Task: estimate the optB88-vdW//r2SCAN+rVV10 result for the reaction [C6H6N]* + RuCp2 → C5H5* + [C6H6N]Ru(C5H5) (RuCp2 = bis(cyclopentadienyl)ruthenium) at a full inhibitor layer of aniline (bound by aniline → C6H6N* + ½ H2; 5.4 per nm²) on Cu(111) (clean surface) (1.48 nm² supercell) (remark: not checked against measurements; a higher saddle may lie on the way; a surface atom is drawn up, over an unknown barrier; an inhibitor lifts off the surface, over an unknown barrier; from a constrained structure, not a true saddle; includes a rearrangement of the surface; the products lie above the transition state; the top may be a constrained point on the way into the layer).
Answer: E$_{TS}$ relative to the separated reactants 2.66 eV

Q: What does r2SCAN+rVV10 give for the reaction Hf(NMe2)4 → C8H23HfN4* + H* (by C-H scission; Hf(NMe2)4 = tetrakis(dimethylamido)hafnium) at a full inhibitor layer of acetylacetone (enol) (bound by Hacac → C5H7O2* + ½ H2; 2.7 per nm²) on W(110) (clean surface) (1.48 nm² supercell) (remark: not checked against measurements; an unconfirmed saddle)?
A: The E$_{TS}$ relative to the separated reactants is 0.99 eV, the activation barrier relative to the adsorbed state is 1.78 eV and the shift of the transition-state energy by the inhibitor, inhibited less uninhibited surface, each at its best site is 4.61 eV.

Task: estimate the optB88-vdW//r2SCAN+rVV10 result for the reaction C2H3O2* + NH3 → AcOH + NH2* at a full inhibitor layer of acetic acid (bound by AcOH → C2H3O2* + ½ H2; 7.6 per nm²) on Ru(0001) (clean surface) (1.57 nm² supercell) (remark: r2SCAN+rVV10 missed its lab check on layers' densities and losses).
Answer: E$_{TS}$ relative to the separated reactants 1.03 eV, reaction energy to the adsorbed products, relative to the separated reactants 0.89 eV, energy of the separated products relative to the separated reactants 1.27 eV and product desorption energy 0.38 eV

Q: What does r2SCAN+rVV10 give for the reaction [C4H12NSi]* + Ru(tmm)(CO)3 → [C4H12NSi]Ru(tmm)(CO)2* + CO (Ru(tmm)(CO)3 = tricarbonyl(trimethylenemethane)ruthenium) at a full inhibitor layer of bis(dimethylamino)dimethylsilane (bound by SiMe2(NMe2)2 + H* → SiC4H12N* + C2H7N; 0.7 per nm²) on methylated amorphous SiO2 (a model of SiOCH), with 2.8 Si-CH3 and 1.4 OH per nm² (1.45 nm² cell) (remark: not checked against measurements; an unconfirmed saddle; one patch of a glass that a learned potential made; the slab may have a lower form)?
A: The E$_{TS}$ relative to the separated reactants is 1.36 eV and the activation barrier relative to the adsorbed state is 1.96 eV.

Q: What does HSE06-D3(BJ)//r2SCAN+rVV10 give for the reaction SiH3CH3(g) → SiH2CH3* + H* (dissociative adsorption) at two neighbouring rebonded atoms at a step's foot (bare Si and bare Si) on clean Si(001)-2×1 with rebonded SB steps (4.73 nm² cell) (remark: r2SCAN+rVV10 missed its lab check on barriers; the steps were kept buckled, though a level form with spins is lower in some methods)?
A: The E$_{TS}$ relative to separated reactants is -0.49 eV.

Q: What does r2SCAN+rVV10 give for the reaction Si-O + H2O → Si-OH + H-O of one molecule with one Si-O bond in methylated silica glass (SiCOH) with three Si atoms per methyl group (simulation cell Si$_{30}$C$_{10}$O$_{55}$H$_{30}$) (one bond chosen as representative, 1.62 Å long, coordination 4 O at the attacked Si and 2 Si at the leaving O, angle at that O 132°) (remark: barely checked against measurements; the glass is a bond-switching model; probably about 0.2 eV too low, to judge by coupled cluster on molecules)?
A: The E(TS) − E(free molecule) − E(empty glass) is 1.44 eV and the energy barrier relative to the most stable pre-reaction complex at the bond is 1.92 eV.

Q: What does optB88-vdW//r2SCAN+rVV10 give for the reaction MoF6 → MoF6* (between the inhibitors) at a full inhibitor layer of butanethiol (bound by BuSH → C4H9S* + ½ H2; 5.6 per nm²), less one molecule per cell, on TiN(100) (clean surface) (1.78 nm² supercell) (remark: not checked against measurements; the inhibitors move aside, over an unknown barrier; the reference layer relaxed to a lower form; the top may be a constrained point on the way into the layer)?
A: The E$_{TS}$ relative to the separated reactants is -0.96 eV.

Task: estimate the rev-vdW-DF2//r2SCAN+rVV10 result for the reaction [C4H10O3P]H* + HfI4 → [C4H10O3P]HfI3* + HI at a full inhibitor layer of butylphosphonic acid (bound by BuPO3H2 + OH* → PC4H10O3* + H2O; 3.3 per nm²) on amorphous HfO$_2$ surface with an OH density of 6.7 nm⁻² (1.19 nm² supercell) (remark: not checked against measurements; one patch of a glass that a learned potential made; the top may be a constrained point on the way into the layer).
Answer: E$_{TS}$ relative to the separated reactants -0.20 eV

Task: estimate the optB88-vdW//r2SCAN+rVV10 result for the reaction O-[C6H15Si]* + MoO2Cl2 → O-MoOCl2(O[C6H15Si])* at a full inhibitor layer of butyl(dimethylamino)dimethylsilane (bound by SiMe2(nBu)(NMe2) + H* → SiC6H15* + C2H7N; 2.7 per nm²), less one molecule per cell, on amorphous Al$_2$O$_3$ surface with an OH density of 7.2 nm⁻² (1.11 nm² supercell) (remark: not checked against measurements; an unconfirmed saddle; one patch of a glass that a learned potential made; the reference layer relaxed to a lower form; the slab has a lower form).
Answer: E$_{TS}$ relative to the separated reactants 0.23 eV and activation barrier relative to the adsorbed state 1.21 eV

Q: What does optB88-vdW//r2SCAN+rVV10 give for the reaction Ru(tmm)(CO)3 → Ru(tmm)(CO)2* + CO (Ru(tmm)(CO)3 = tricarbonyl(trimethylenemethane)ruthenium) at a full inhibitor layer of pivalic acid (bound by tBuCOOH + NH2* → C5H9O2* + NH3; 3.4 per nm²), less one molecule per cell, on a-Si$_3$N$_4$ surface bearing 4.3 NH$_2$ groups and 4.3 NH groups per nm² (1.16 nm² supercell) (remark: not checked against measurements; an unconfirmed saddle; its edge-sharing tetrahedra may be unusually reactive; one patch of a glass that a learned potential made; the slab has a lower form)?
A: The E$_{TS}$ relative to the separated reactants is 1.82 eV, the activation barrier relative to the adsorbed state is 2.80 eV and the shift of the transition-state energy by the inhibitor, inhibited less uninhibited surface, each at its best site is 1.12 eV.

Q: What does r2SCAN+rVV10 give for the reaction O-H* + HfCl4 → O-HfCl3* + HCl at a full inhibitor layer of trimethoxy(propyl)silane (bound by Si(nPr)(OMe)3 + H* → SiC5H13O2* + CH4O; 1.6 per nm²) on amorphous Ta$_2$O$_5$ surface with an OH density of 4.7 nm⁻² (1.27 nm² supercell) (remark: not checked against measurements; one patch of a glass that a learned potential made; the slab has a lower form)?
A: The E$_{TS}$ relative to the separated reactants is -0.77 eV, the activation barrier relative to the adsorbed state is 0.66 eV, the shift of the transition-state energy by the inhibitor, inhibited less uninhibited surface, each at its best site is 0.61 eV, the reaction energy to the adsorbed products, relative to the separated reactants is -1.09 eV and the energy of the separated products relative to the separated reactants is -0.73 eV.

Q: What does rev-vdW-DF2 on r2SCAN+rVV10 geometries give for the reaction Si-O + NH3 → Si-NH2 + H-O of one molecule with one Si-O bond in OSG (SiCOH) with a Si-CH$_2$-Si to Si-O-Si ratio of 1:3 (Si$_{32}$C$_{16}$O$_{48}$H$_{32}$ cell) (single reaction site picked for a low TS: breaking bond 1.62 Å, first shell of attacked Si 4 O, first shell of leaving O 2 Si, angle at leaving atom 135°) (remark: barely checked against measurements; the glass is a bond-switching model; probably about 0.2 eV too low, to judge by coupled cluster on molecules)?
A: The E(TS) − E(free molecule) − E(empty glass) is 1.11 eV and the energy barrier relative to the most stable pre-reaction complex at the bond is 1.26 eV.

Q: What does rev-vdW-DF2//r2SCAN+rVV10 give for the reaction [C2H5O]* + MoO2Cl2 → Cl* + [C2H5O]MoO2Cl* at a full inhibitor layer of ethanol (bound by EtOH → C2H5O* + ½ H2; 5.9 per nm²) on Mo(110) (clean surface) (1.54 nm² supercell) (remark: not checked against measurements; from a constrained structure, not a true saddle; the top may be a constrained point on the way into the layer)?
A: The E$_{TS}$ relative to the separated reactants is -0.44 eV.

Task: estimate the r2SCAN+rVV10 result for the ligand transfer F* + TiCl4 → Cl* + TiFCl3, which hands Cl to a top Zn atom (originally bonded to 4 F and 1 O) on (10$\bar{1}$0) surface of fluorinated wurtzite-type ZnO, 11.9 F atoms/nm² (1.34 nm² surface cell) (remark: this method missed its lab check on barriers; a higher saddle may lie on the way; a lower path may exist; the barrier may be largely the molecule's release from another site; the saddle covers only part of the step; the surface is metastable, as it has a lower form).
Answer: transition state energy with respect to the separated reactants -0.73 eV and reverse reaction barrier with an intermediate as the initial state 0.97 eV

Task: estimate the PBE0-D3(BJ) on r2SCAN+rVV10 geometries result for the reaction Si-H + H2 → Si-H + H2 of one molecule with one Si-H bond in amorphous SiCN:H with a hydrogen content of 39 at.% (simulation cell Si$_{36}$N$_{22}$C$_{28}$H$_{54}$) (lowest-lying among such bonds considered) (remark: barely checked against measurements; the glass is a bond-switching model; probably about 0.2 eV too low, to judge by coupled cluster on molecules).
Answer: E(TS) − E(free molecule) − E(empty glass) 1.69 eV

Task: estimate the r2SCAN+rVV10 result for the reaction TiCl4 → TiCl3* + Cl* (with one of the surface's OH pulled off it and onto the Ti, so that the unit has no bond to the surface) on Cu2O(100) with 5.6 bridging OH per nm² (a model of copper's native oxide) (1.43 nm² cell) (remark: this method missed its lab check on barriers).
Answer: E$_{TS}$ relative to the separated reactants -1.27 eV

Task: estimate the rev-vdW-DF2//r2SCAN+rVV10 result for the reaction MoCl5 → MoCl4* + Cl* at a full inhibitor layer of (dimethylamino)trimethylsilane (bound by SiMe3(NMe2) → SiC5H14N* + ½ H2; 2.0 per nm²), less one molecule per cell, on Co(0001) (clean surface) (1.47 nm² supercell) (remark: not checked against measurements).
Answer: E$_{TS}$ relative to the separated reactants -4.46 eV, activation barrier relative to the adsorbed state 0.15 eV and reaction energy to the adsorbed products, relative to the separated reactants -4.45 eV

Q: What does rev-vdW-DF2 on r2SCAN+rVV10 geometries give for the reaction Si-H + H2 → Si-H + H2 of one molecule with one Si-H bond in hydrogenated amorphous silicon carbide (a-SiC:H, 42 at.% H, Si$_{40}$C$_{44}$H$_{60}$ cell) (single site chosen for low TS energy, bond length: 1.47 Å, attacked Si coordination: 1 H + 3 C, leaving H coordination: 1 Si) (remark: barely checked against measurements; the glass is a bond-switching model; other bonds change too; probably about 0.2 eV too low, to judge by coupled cluster on molecules)?
A: The E(TS) − E(free molecule) − E(empty glass) is 2.30 eV and the energy barrier relative to the most stable pre-reaction complex at the bond is 2.28 eV.

Q: What does optB88-vdW//r2SCAN+rVV10 give for the reaction O-H* + Hf(OtBu)4 → O-Hf(OtBu)3* + tBuOH (Hf(OtBu)4 = tetrakis(tert-butoxo)hafnium) on hydroxylated m-ZrO$_2$($\bar{1}$11) surface (4.5 bridging OH/nm²) (1.33 nm² supercell) (remark: r2SCAN+rVV10 missed its lab check on barriers)?
A: The E$_{TS}$ relative to the separated reactants is -2.23 eV.

Task: estimate the r2SCAN+rVV10 result for the reaction Si-O + NH3 → Si-NH2 + H-O of one molecule with one Si-O bond in amorphous porous organosilicate (SiCOH) with a 2:3 molar ratio of methyl groups to silicon (Si$_{27}$C$_{18}$O$_{45}$H$_{54}$ structural model) (mean of representative bonds, n = 3) (remark: barely checked against measurements; the glass is a bond-switching model; probably about 0.2 eV too low, to judge by coupled cluster on molecules).
Answer: E(TS) − E(free molecule) − E(empty glass) 1.55 eV and energy barrier relative to the most stable pre-reaction complex at the bond 1.73 eV

Task: estimate the r2SCAN+rVV10 result for the reaction Al-O + H2O → Al-OH + H-O of one molecule with one Al-O bond in vitreous HfAl$_2$O$_5$ (scission of one typical 1.77 Å bond, first shell of attacked Al: 4 O, of departing O: 2 Al + 1 Hf, O-centered angles involving this bond 113° and 142°) (remark: barely checked against measurements; a learned potential made the glass; other bonds change too; probably about 0.2 eV too low, to judge by coupled cluster on molecules; the search is unsure in glasses with a metal; the attacked bond doesn't fully break; a higher saddle may lie on the way).
Answer: E(TS) − E(free molecule) − E(empty glass) 1.18 eV

Q: What does PBE0-D3(BJ) on r2SCAN+rVV10 geometries give for the reaction Si-Si + H2 → Si-H + H-Si of one molecule with one Si-Si bond in silicon (amorphous, hydrogenated, 10 at.% H, cell formula H$_{12}$Si$_{108}$) (one 2.37 Å Si–Si′ bond selected for low TS energy, attacked Si with 4 Si nearest neighbors, leaving Si′ with 4, ∠Si–Si′–Si = 84°, 121°, 131° from this bond) (remark: barely checked against measurements; a learned potential made the glass; other bonds change too; some cells of the glass have a lower form; probably about 0.2 eV too low, to judge by coupled cluster on molecules; the highest of 2 saddles; a higher saddle may lie on the way)?
A: The E(TS) − E(free molecule) − E(empty glass) is 1.08 eV.